{"compound": "an O vacancy with added H near the interface of amorphous Hf0.5Zr0.5O2 on amorphous SiO2", "system": "0.3 Å into the amorphous Hf0.5Zr0.5O2 from interface 1", "method": "HSE", "remark": "one site in one model; includes a wider rearrangement of the stack; its depth differs with its charge; this method missed its lab check", "+1/-1 trap level above the valence band edge of amorphous Hf₀.₅Zr₀.₅O₂ [eV]": 3.96}